DFT results

LAK on r2SCAN geometries run on SiGe (F-43m) with Tl on 6.25% of the Ge sites (1.5×10²¹ cm⁻³), ordered alloy, periodic array of neutral dopants, at the undoped r2SCAN lattice, no spin-orbit coupling (remark: not checked against measurements) finished: energy shift upon doping of the lowest component of the split valence band maximum = -0.899 eV, spectral weight of the lowest VBM-derived level = 14 %, energy shift upon doping of the second-lowest component of the split valence band maximum = 0.334 eV, spectral weight of the second-lowest VBM-derived level = 83 %
r2SCAN+rVV10 run on α-In2Se3-type Ga2S3 monolayer, relaxed from a polar start, fourfold metal below and sixfold above (remark: not checked against measurements) finished: valence band edge relative to the vacuum level above the top surface (at 0.31 of the distance from Γ to M) = -7.158 eV, E_CBM at M w.r.t. the vacuum above the top surface = -4.978 eV
HSE06 run on monoclinic (P21/c) Hf0.5Zr0.5O2 with Eu on 18.8% of the cation sites and compensating vacancies on 4.69% of the O sites, stress-free, one quasi-random Hf13Zr13Eu6O61 cell finished: mean static dielectric constant at fixed strain = 18.0, lowest principal static κ at fixed strain = 16.0, intermediate principal clamped static permittivity ε^S = 18.5, highest principal static relative permittivity at constant strain = 19.4
HSE06-D3(BJ)//r2SCAN+rVV10 run on amorphous Al2O3 with 7.2 OH per nm², reaction InCp → In* + C5H5* (InCp = (cyclopentadienyl)indium), 1.11 nm² cell (remark: r2SCAN+rVV10 missed its lab check on barriers; a higher saddle may lie on the way; one patch of a glass that a learned potential made; other bonds change too; the adsorbed molecule has a nearly broken bond; the slab has a lower form) finished: activation energy E_a referenced to the adsorbed state = 0.80 eV